| formula | system | method | remark | result |
|---|---|---|---|---|
| amorphous Ga-Zn oxide (Ga:Zn = 2:1) | Zn atom (bonded to 4 O and 1 H; to 4 O without the defect; 1.76 Å from the defect) at interstitial H (charge -1; as H on metal; nearest metals Ga at 1.6 Å, Zn at 1.8 Å, Ga at 3.0 Å, Ga at 3.1 Å and Ga at 3.2 Å) | r2SCAN | such values missed their lab check; a learned potential made the glass; usually not the lowest form at this charge; includes a lasting rearrangement of the glass | quadrupole coupling C_Q of ⁶⁷Zn 19.8 MHz; field-gradient asymmetry η 0.41 |
| amorphous In-Ga-Zn oxide (In:Ga:Zn = 3:2:1) | Zn atom (bonded to 4 O; 3.15 Å from the defect) at an O vacancy holding one H (charge -1; as H on metal; the missing O was bonded to 1 In, 2 Ga and 1 Zn; nearest metals Ga at 1.8 Å, Ga at 2.2 Å, In at 2.5 Å, Ga at 3.0 Å and Zn at 3.2 Å) | HSE06 on r2SCAN geometries | such values missed their lab check; a learned potential made the glass; it may ionize in a larger cell; metals trap two of the electrons, and in HSE06 such forms are almost never as stable as charge +1; includes a lasting rearrangement of the glass | quadrupole coupling C_Q of ⁶⁷Zn 36.2 MHz |
| amorphous gallium-zinc oxide (1:2 Ga:Zn) | Zn atom (bonded to 4 O; 2.98 Å from the defect) at interstitial H (charge -1; as H on metal; nearest metals Ga at 1.6 Å, Ga at 2.4 Å, Zn at 3.0 Å, Zn at 3.2 Å and Zn at 3.3 Å) | r2SCAN | such values missed their lab check; a learned potential made the glass; usually not the lowest form at this charge; includes a lasting rearrangement of the glass | quadrupole coupling C_Q of ⁶⁷Zn 15.8 MHz; field-gradient asymmetry η 0.44 |
| amorphous oxide with a metal composition of In:Ga:Zn = 1:3:6 | Zn atom (bonded to 4 O at 2.00 to 2.11 Å), no defects, quench #5 | r2SCAN | such values missed their lab check; a learned potential made the glass | quadrupole coupling C_Q of ⁶⁷Zn 25.0 MHz; field-gradient asymmetry η 0.68 |